compound & theory & remark & 0 K dissociation energy [eV] \\
\hline
the gas-phase dissociation Hf(NCO)2⁻ → Hf(NCO) + NCO⁻ & ωB97M-V//ωB97X-D3(BJ) & not checked against measurements & 3.10 \\